crystal, symmetry, method, electron mass parallel to the c-axis [m_0], electron effective mass m_e* along the b direction [m_0], electron effective mass along a [m_0]
ScErS3, "Pnma, orthorhombic", r²SCAN, 0.82, 1.2, 1.9